r²SCAN+U run on Na₃Fe₅O₉ (space group P1̄) finished: mass density = 4.43 g/cm³, E_compound − E_competing phases = 54 meV per atom